DFT results

When the recoil ejection of Cl from the surface of Si(100)-(2×1), with one Cl on each dimer atom (kick 50° from the outward normal at a random open azimuth to the Cl atom, which has 1 Cl-Si bond to the surface and is outermost, 1.18 nm² cell at 0 K, one trajectory after a recoil of 5.899 eV) is calculated with r2SCAN molecular dynamics, the local moment μ_Cl (within atomic spheres, t = 16.68 fs) is 0.00 μ_B, the local moment μ_Cl (within atomic spheres, t = 39.2 fs) is 0.00 μ_B, the local moment μ_Cl (within atomic spheres, t = 68.08 fs) is 0.53 μ_B, the local moment μ_Cl (within atomic spheres, t = 99.98 fs) is 0.55 μ_B, the local moment μ_Cl (within atomic spheres, t = 129.4 fs) is 0.53 μ_B and the local moment μ_Cl (within atomic spheres, t = 162.96 fs) is 0.47 μ_B.
When the recoil ejection of Cl from the surface of α-cristobalite SiO2(101) with 4.9 single silanols per nm², then modified (added HCl: 0.6 per nm²) (kick along the outward normal to the Cl atom, which has 1 Cl-Si bond to the surface and lies 1.59 Å below the highest atom, 1.63 nm² cell at 0 K, one trajectory after a recoil of 6.793 eV) is calculated with r2SCAN molecular dynamics, the local moment μ_Cl (within atomic spheres, t = 8.79 fs) is 0.00 μ_B, the local moment μ_Cl (within atomic spheres, t = 19.29 fs) is 0.00 μ_B, the local moment μ_Cl (within atomic spheres, t = 31.29 fs) is 0.00 μ_B, the local moment μ_Cl (within atomic spheres, t = 44.79 fs) is 0.32 μ_B, the local moment μ_Cl (within atomic spheres, t = 61.29 fs) is 0.30 μ_B and the local moment μ_Cl (within atomic spheres, t = 80.79 fs) is 0.34 μ_B.
We ran r2SCAN molecular dynamics on the recoil ejection of Cl from the surface of initially clean Al(111) with 4.8 Cl atoms added per nm² (kick along the outward normal to the Cl atom, which has 1 Cl-Al bond to the surface and is outermost, 0.83 nm² cell at 0 K, one trajectory after a recoil of 6.594 eV) and found that its local moment μ_Cl (within atomic spheres, t = 9.07 fs) is 0.00 μ_B, its local moment μ_Cl (within atomic spheres, t = 19.7 fs) is 0.00 μ_B, its local moment μ_Cl (within atomic spheres, t = 32.45 fs) is 0.00 μ_B, its local moment μ_Cl (within atomic spheres, t = 45.23 fs) is 0.32 μ_B, its local moment μ_Cl (within atomic spheres, t = 63.21 fs) is 0.42 μ_B and its local moment μ_Cl (within atomic spheres, t = 80.18 fs) is 0.43 μ_B.
We ran r2SCAN molecular dynamics on the recoil ejection of Cl from the surface of Cl-covered Si0.5Ge0.5(100)(2×1) (two Cl per dimer, one on each atom) (kick 25° from the outward normal at a random open azimuth to the Cl atom, which has 1 Cl-Ge bond to the surface and is outermost, 1.22 nm² cell at 0 K, one trajectory after a recoil of 4.577 eV) and found that its local moment μ_Cl (within atomic spheres, t = 12.35 fs) is 0.00 μ_B, its local moment μ_Cl (within atomic spheres, t = 27.36 fs) is 0.00 μ_B, its local moment μ_Cl (within atomic spheres, t = 45.75 fs) is 0.00 μ_B, its local moment μ_Cl (within atomic spheres, t = 72.04 fs) is 0.45 μ_B, its local moment μ_Cl (within atomic spheres, t = 102.73 fs) is 0.51 μ_B and its local moment μ_Cl (within atomic spheres, t = 142.47 fs) is 0.53 μ_B.
When the recoil ejection of Cl from the surface of initially bare monoclinic HfO2(-111), then modified (added HCl: 3.1 per nm²) (kick along the outward normal to the Cl atom, which has 1 Cl-Hf bond to the surface and is outermost, 1.31 nm² cell at 0 K, one trajectory after a recoil of 6.016 eV) is calculated with r2SCAN molecular dynamics (remark: the fragment may still share charge with the slab where its flight was stopped), the local moment μ_Cl (within atomic spheres, t = 10.3 fs) is 0.00 μ_B, the local moment μ_Cl (within atomic spheres, t = 19.3 fs) is 0.00 μ_B, the local moment μ_Cl (within atomic spheres, t = 29.8 fs) is 0.00 μ_B, the local moment μ_Cl (within atomic spheres, t = 41.8 fs) is 0.00 μ_B and the local moment μ_Cl (within atomic spheres, t = 53.8 fs) is 0.00 μ_B.
We ran r2SCAN molecular dynamics on the recoil ejection of Cl from the surface of initially clean Ru(0001) with 7.9 Cl atoms added per nm² (kick along the outward normal to the Cl atom, which has 3 Cl-Ru bonds to the surface and is outermost, 0.76 nm² cell at 0 K, one trajectory after a recoil of 3.513 eV) and found that its local moment μ_Cl (within atomic spheres, t = 13.79 fs) is 0.00 μ_B, its local moment μ_Cl (within atomic spheres, t = 26.2 fs) is 0.00 μ_B, its local moment μ_Cl (within atomic spheres, t = 44.26 fs) is 0.00 μ_B, its local moment μ_Cl (within atomic spheres, t = 66.78 fs) is 0.00 μ_B and its local moment μ_Cl (within atomic spheres, t = 88.73 fs) is 0.35 μ_B.
We ran r2SCAN molecular dynamics on the recoil ejection of Cl from the surface of initially clean Cu(100) with 1.0 Cl atoms added per nm² (kick along the outward normal to the Cl atom, which has 4 Cl-Cu bonds to the surface and is outermost, 1.01 nm² cell at 0 K, one trajectory after a recoil of 3.771 eV) (remark: the fragment may still share charge with the slab where its flight was stopped) and found that its local moment μ_Cl (within atomic spheres, t = 13.21 fs) is 0.00 μ_B, its local moment μ_Cl (within atomic spheres, t = 24.46 fs) is 0.00 μ_B, its local moment μ_Cl (within atomic spheres, t = 40.16 fs) is 0.00 μ_B, its local moment μ_Cl (within atomic spheres, t = 55.75 fs) is 0.00 μ_B and its local moment μ_Cl (within atomic spheres, t = 77.96 fs) is 0.27 μ_B.